We ran HSE06 + Boltzmann transport with a constant mean free path on Hg (R-3m) (r2SCAN structure) (remark: the same calculation in r2SCAN missed its lab check; the lattice has imaginary phonons at 295 K in one or more functionals) and found that its ordinary R_H at 295 K (H ∥ a, low-field limit, negative if electron-like) is -0.955 ×10⁻¹⁰ m³/C, its ordinary Hall resistivity per unit field ρ_H/B at 295 K for weak B along c (negative for electron-like conduction) is -0.777 ×10⁻¹⁰ m³/C and its orientationally averaged weak-field ordinary Hall coefficient at 295 K is -0.896 ×10⁻¹⁰ m³/C. We ran r²SCAN+SOC + Boltzmann transport with a constant mean free path on Pt3Bi2S2 (I213) (r2SCAN structure) (remark: the same calculation in r2SCAN missed its lab check) and found that its normal Hall coefficient at 295 K (low field, negative for n-type conduction) is -7.71 ×10⁻¹⁰ m³/C. We ran PBEsol + Boltzmann transport with a constant mean free path on CaNi2Ge2 (I4/mmm) (crystal structure from r2SCAN) (remark: the same calculation in r2SCAN missed its lab check) and found that its ordinary R_H at 295 K (H ∥ a, low-field limit, negative if electron-like) is 0.217 ×10⁻¹⁰ m³/C, its ordinary Hall resistivity per unit field ρ_H/B at 295 K for weak B along c (negative for electron-like conduction) is 0.922 ×10⁻¹⁰ m³/C and its orientationally averaged weak-field ordinary Hall coefficient at 295 K is 0.452 ×10⁻¹⁰ m³/C. We ran r²SCAN + Boltzmann transport with a constant relaxation time on SrHgSn (P6_3mc) (crystal structure from r2SCAN) (remark: this method missed its lab check on Hall coefficients for a constant mean free path; its Fermi surface is small, so slight doping could change this greatly) and found that its ordinary R_H at 295 K (H ∥ a, low-field limit, negative if electron-like) is -17.9 ×10⁻¹⁰ m³/C, its ordinary Hall resistivity per unit field ρ_H/B at 295 K for weak B along c (negative for electron-like conduction) is -228 ×10⁻¹⁰ m³/C and its orientationally averaged weak-field ordinary Hall coefficient at 295 K is -87.8 ×10⁻¹⁰ m³/C. We ran LAK + Boltzmann transport with a constant relaxation time on LuNi4B (P6/mmm) (crystal structure from r2SCAN) (remark: the same calculation in r2SCAN missed its lab check on Hall coefficients for a constant mean free path; a component's sign depends on the scattering that is assumed; so anisotropic that a polycrystal's value can lie far from the mean) and found that its ordinary R_H at 295 K (H ∥ a, low-field limit, negative if electron-like) is 1.71 ×10⁻¹⁰ m³/C, its ordinary Hall resistivity per unit field ρ_H/B at 295 K for weak B along c (negative for electron-like conduction) is 2.53 ×10⁻¹⁰ m³/C and its orientationally averaged weak-field ordinary Hall coefficient at 295 K is 1.99 ×10⁻¹⁰ m³/C. When Mg5Ga2 (Ibam) (at the r2SCAN equilibrium geometry, lattice constants ordered c < a < b) is calculated with LAK + Boltzmann transport with a constant mean free path (remark: the same calculation in r2SCAN missed its lab check; the mean Hall coefficient's sign depends on the scattering that is assumed), the ordinary R_H at 295 K (H ∥ a, low-field limit, negative if electron-like) is -0.691 ×10⁻¹⁰ m³/C, the ordinary R_H (B ∥ b, B → 0, 295 K) is -0.450 ×10⁻¹⁰ m³/C, the ordinary Hall resistivity per unit field ρ_H/B at 295 K for weak B along c (negative for electron-like conduction) is 1.31 ×10⁻¹⁰ m³/C and the orientationally averaged weak-field ordinary Hall coefficient at 295 K is 0.055 ×10⁻¹⁰ m³/C. We ran LAK + Boltzmann transport with a constant mean free path on Nb3S4 (P63/m) (r2SCAN structure) (remark: the same calculation in r2SCAN missed its lab check; the mean Hall coefficient's sign depends on the scattering that is assumed; so anisotropic that a polycrystal's value can lie far from the mean) and found that its ordinary R_H at 295 K (H ∥ a, low-field limit, negative if electron-like) is 1.74 ×10⁻¹⁰ m³/C, its ordinary Hall resistivity per unit field ρ_H/B at 295 K for weak B along c (negative for electron-like conduction) is 28.5 ×10⁻¹⁰ m³/C and its orientationally averaged weak-field ordinary Hall coefficient at 295 K is 10.7 ×10⁻¹⁰ m³/C. When LuPb3 (Pm-3m) is calculated with RPBE + Boltzmann transport with electron-phonon scattering (remark: the same calculation in r2SCAN missed its lab check on Hall coefficients for a constant mean free path), the normal Hall coefficient at 295 K (low field, negative for n-type conduction) is 1.22 ×10⁻¹⁰ m³/C and the 295 K carrier Hall mobility (phonon scattering only) is 3.2 cm²/Vs. We ran HSE06 + Boltzmann transport with a constant relaxation time on LaAg2 (Imma) (r²SCAN geometry, a < b < c setting) (remark: the same calculation in r2SCAN missed its lab check on Hall coefficients for a constant mean free path; a component's sign depends on the scattering that is assumed) and found that its ordinary R_H at 295 K (H ∥ a, low-field limit, negative if electron-like) is -2.86 ×10⁻¹⁰ m³/C, its ordinary R_H (B ∥ b, B → 0, 295 K) is 0.273 ×10⁻¹⁰ m³/C, its ordinary Hall resistivity per unit field ρ_H/B at 295 K for weak B along c (negative for electron-like conduction) is 1.10 ×10⁻¹⁰ m³/C and its orientationally averaged weak-field ordinary Hall coefficient at 295 K is -0.497 ×10⁻¹⁰ m³/C. When Pt5ZnAs (P4/mmm) (r2SCAN structure) is calculated with HSE06 + Boltzmann transport with a constant mean free path (remark: the same calculation in r2SCAN missed its lab check), the ordinary R_H at 295 K (H ∥ a, low-field limit, negative if electron-like) is 5.80 ×10⁻¹⁰ m³/C, the ordinary Hall resistivity per unit field ρ_H/B at 295 K for weak B along c (negative for electron-like conduction) is 2.53 ×10⁻¹⁰ m³/C and the orientationally averaged weak-field ordinary Hall coefficient at 295 K is 4.71 ×10⁻¹⁰ m³/C. When 1T-CoTe2 (crystal structure from r2SCAN) is calculated with HSE06 + Boltzmann transport with a constant mean free path (remark: the same calculation in r2SCAN missed its lab check; without dispersion, so weakly bound layers or chains may lie too far apart; so anisotropic that a polycrystal's value can lie far from the mean), the ordinary R_H at 295 K (H ∥ a, low-field limit, negative if electron-like) is 2.93 ×10⁻¹⁰ m³/C, the ordinary Hall resistivity per unit field ρ_H/B at 295 K for weak B along c (negative for electron-like conduction) is 4.33 ×10⁻¹⁰ m³/C and the orientationally averaged weak-field ordinary Hall coefficient at 295 K is 3.40 ×10⁻¹⁰ m³/C. When alpha-Ti2Be17 (crystal structure from r2SCAN) is calculated with PBEsol + Boltzmann transport with a constant mean free path (remark: the same calculation in r2SCAN missed its lab check), the ordinary R_H at 295 K (H ∥ a, low-field limit, negative if electron-like) is 3.23 ×10⁻¹⁰ m³/C, the ordinary Hall resistivity per unit field ρ_H/B at 295 K for weak B along c (negative for electron-like conduction) is 1.47 ×10⁻¹⁰ m³/C and the orientationally averaged weak-field ordinary Hall coefficient at 295 K is 2.64 ×10⁻¹⁰ m³/C. We ran LAK + Boltzmann transport with a constant mean free path on HfCu2P2 (P-3m1) (crystal structure from r2SCAN) (remark: the same calculation in r2SCAN missed its lab check; the mean Hall coefficient's sign depends on the scattering that is assumed) and found that its ordinary R_H at 295 K (H ∥ a, low-field limit, negative if electron-like) is -10.5 ×10⁻¹⁰ m³/C, its ordinary Hall resistivity per unit field ρ_H/B at 295 K for weak B along c (negative for electron-like conduction) is 11.4 ×10⁻¹⁰ m³/C and its orientationally averaged weak-field ordinary Hall coefficient at 295 K is -3.16 ×10⁻¹⁰ m³/C. We ran r²SCAN+SOC + Boltzmann transport with a constant mean free path on LiPtGa2 (Fm-3m) (crystal structure from r2SCAN) (remark: the same calculation in r2SCAN missed its lab check) and found that its normal Hall coefficient at 295 K (low field, negative for n-type conduction) is 2.41 ×10⁻¹⁰ m³/C. When BaCuBi (P6_3/mmc) (crystal structure from r2SCAN) is calculated with r²SCAN + Boltzmann transport with a constant relaxation time (remark: this method missed its lab check on Hall coefficients for a constant mean free path; without dispersion, so weakly bound layers or chains may lie too far apart; its Fermi surface is small, so slight doping could change this greatly; it has a gap, or nearly one, in some functional, so may be no metal; so anisotropic that a polycrystal's value can lie far from the mean), the ordinary R_H at 295 K (H ∥ a, low-field limit, negative if electron-like) is 1380 ×10⁻¹⁰ m³/C, the ordinary Hall resistivity per unit field ρ_H/B at 295 K for weak B along c (negative for electron-like conduction) is 9730 ×10⁻¹⁰ m³/C and the orientationally averaged weak-field ordinary Hall coefficient at 295 K is 4160 ×10⁻¹⁰ m³/C. We ran r²SCAN + Boltzmann transport with a constant relaxation time on ScCo2Si2 (I4/mmm) (crystal structure from r2SCAN) (remark: this method missed its lab check on Hall coefficients for a constant mean free path; a component's sign depends on the scattering that is assumed) and found that its ordinary R_H at 295 K (H ∥ a, low-field limit, negative if electron-like) is 5.26 ×10⁻¹⁰ m³/C, its ordinary Hall resistivity per unit field ρ_H/B at 295 K for weak B along c (negative for electron-like conduction) is 3.69 ×10⁻¹⁰ m³/C and its orientationally averaged weak-field ordinary Hall coefficient at 295 K is 4.74 ×10⁻¹⁰ m³/C.